{"formula": "Si4O5N2 on Si(001)", "case": "added O atom (bonded to 2 Si at 1.64 Å with an angle of 122°; 3.6 Å into the amorphous Si4O5N2 from the interface) at an N dangling bond (backed by two Si) with O in place of the N (charge 0; 3.6 Å into the amorphous Si4O5N2 from the interface) in a stack", "xc": "HSE", "remark": "one small model of the interface", "ground-state IAO charge of O [e]": -0.91}
{"formula": "gas-phase dissociative ionization e⁻ + VCl3(NEt2) → VCl2(NEt2) + Cl⁺ + 2 e⁻", "xc": "r2SCAN-D4//ωB97X-D3(BJ)", "remark": "not checked against measurements; a structure keeps a stray imaginary mode", "Eth (thermochemical, 0 K) [eV]": 16.77}
{"formula": "substitutional antimony on an tantalum site in a-Ni50Ta50", "case": "mean over sites", "xc": "r²SCAN", "remark": "a learned potential made the glass", "QB(Sb) [e]": -0.53, "atomic volume of Sb from Bader analysis [Å3]": 20.0, "Sb magnetic moment [μB]": 0, "nearest-neighbor distance of Sb [Å]": 2.45}
{"formula": "(2×2)-O_fcc/Ir(111) at θ_O = 0.25", "case": "O atom (in C3CoNO4; bonded to C; O-C 1.17 Å) of reacted Co(CO)3(NO) (split into C2CoNO3 (on Ir) and CO (on Ir and O)), coverage 0.98 per nm²", "xc": "r2SCAN ΔSCF on r2SCAN+rVV10 geometries", "remark": "its lab check passed, but had no case like this; other products may be lower", "O 1s core-level binding energy (CLBE, Fermi-level reference, aligned to one measured peak) [eV]": 531.00}
{"formula": "aqueous half-reaction [Cu(NH3)(H2O)5]³⁺ + e⁻ ⇌ [Cu(NH3)(H2O)4]²⁺ + H2O", "xc": "PBE0-D3(BJ)/SMD//B3LYP-D4 with no outer waters and a literature proton hydration energy", "remark": "the same calculation in ωB97M-V/SMD missed its lab check; the method's mean absolute error on like measurements is 0.38 V", "standard redox potential (vs. SHE) [V]": 3.20}
{"formula": "bromine solute at the Σ5 (210)[001] coincidence-site-lattice symmetric tilt boundary in bcc molybdenum", "case": "one solute atom per 0.89 nm²", "xc": "RPBE", "remark": "only its sign in r2SCAN was checked against measurements", "ΔW_sep per solute atom (Rice-Wang), as-cleaved solute site, negative for embrittlement [eV]": -4.05}
{"formula": "hexagonal Ti2AlN", "sg": "No. 194", "case": "silver at the aluminum position", "xc": "PBEsol on r2SCAN geometries", "remark": "not checked against measurements", "solution energy of Ag relative to bulk Ag and bulk Al [eV]": 0.98}
{"formula": "WO3 with an amorphous structure", "case": "reaction W-O + NH3 → W-NH2 + H-O of one molecule with one W-O bond, lowest found in a search over such bonds", "xc": "PBE0-D3(BJ) on r2SCAN+rVV10 geometries", "remark": "the same calculation in r2SCAN+rVV10 missed its lab check on reaction energies; a learned potential made the glass; its cells are open ones, with large voids; the search is unsure in glasses with a metal", "E(product) − E(empty glass) − E(free molecule) [eV]": -0.96}